Q: What does B2GP-PLYP-D3(BJ)//ωB97X-D3(BJ) give for the gas-phase dissociative electron attachment e⁻ + AlMe(CF3) → AlMe + CF3⁻ (remark: not checked against measurements)?
A: The thermochemical onset at 0 K is 0.19 eV.

Q: What does LAK on r²SCAN geometries give for a Ga atom (bonded to 4 O; 3.69 Å from the defect) at an O vacancy (charge +2; the missing O was bonded to 2 In and 2 Zn; nearest metals In at 2.0 Å, In at 2.2 Å, Zn at 2.7 Å, Zn at 3.2 Å and Zn at 3.7 Å) in amorphous In-Ga-Zn-O (In:Ga:Zn = 1:3:2) (remark: such values missed their lab check; a learned potential made the glass; the sign means little, as η is near 1)?
A: The NQCC C_Q for Ga-71 is 9.0 MHz.

Q: What does r²SCAN+rVV10 give for the reaction N-H* + HfCl4 → N-HfCl3* + HCl at a full inhibitor layer of 2,2,6,6-tetramethyl-3,5-heptanedione (enol) (bound by Hthd + NH2* → C11H19O2* + NH3; 1.7 per nm²) on amorphous Si3N4 with 4.3 NH2 and 4.3 NH per nm² (1.16 nm² cell) (remark: one patch of a glass that a learned potential made; the slab has a lower form)?
A: The partial charge of the reacting N atom at the transition state from Bader analysis is -2.15 e, the partial charge of the reacting H atom at the transition state from Bader analysis is 0.34 e, the partial charge of the reacting Hf atom at the transition state from Bader analysis is 2.50 e and the partial charge of the reacting Cl atom at the transition state from Bader analysis is -0.37 e.

Q: What does RPBE on rescaled r²SCAN geometries give for Al3 Sc1 (space group Pm-3m) (remark: not checked against measurements)?
A: The bulk ballistic conductance per unit area along [100] at 300 K is 0.574 ×10¹⁵ S/m².

Q: What does r²SCAN+rVV10 give for one Bi atom on free-standing monolayer 1T-ZrS2 with two S vacancies, one in each face and as close as they can be (at the transition state for passing through)?
A: The out-of-plane distance from the centre plane of the sheet is 0.00 Å, the Bader charge on the Bi atom is -0.33 e, the shortest Bi-Zr distance is 2.73 Å and the deformation energy of the sheet is 1.40 eV.

Task: estimate the HSE06 + Boltzmann transport with a constant mean free path result for Cu1 Hf1 Si2 (space group P4/nmm) (r²SCAN geometry) (remark: the same calculation in r2SCAN missed its lab check).
Answer: Hall carrier concentration n_H at 295 K (from the magnitude of the mean R_H) 1.23 ×10²² cm⁻³ and μ_H/λ at 295 K (mean free path λ in nm) 3.47 cm2/V·s

Task: estimate the HSE06 on r²SCAN geometries result for an In atom (neighbours O at 2.02, 2.08, 2.12 and 2.15 Å; nearest metal Zn at 3.28 Å; 6.05 Å from the defect) at an O vacancy (charge +1; the missing O was bonded to 1 In, 1 Ga and 1 Zn; nearest metals In at 1.8 Å, Zn at 2.1 Å, Ga at 2.8 Å, In at 3.0 Å and Ga at 3.3 Å) in low-density amorphous InGaZnO4 (5.24 g/cm³) (remark: a learned potential made the glass; this form is never the stable one in HSE06).
Answer: spin-up minus spin-down s-electron count in the atomic PAW sphere 0.001 electrons, p-orbital spin population in the atom's PAW sphere 0.000 electrons and spin-up minus spin-down d occupation in the atom's PAW sphere 0.000 electrons

Task: estimate the r²SCAN+rVV10 result for MeOH adsorbed on GaN(0001), with OH on three in four of the top Ga atoms and H2O on the rest (0.95 intact molecules per nm²) (remark: not checked against measurements; the slab has an unscreened polarization field; the surface is metastable, as it has a lower form).
Answer: adsorption energy (negative if bound) -0.80 eV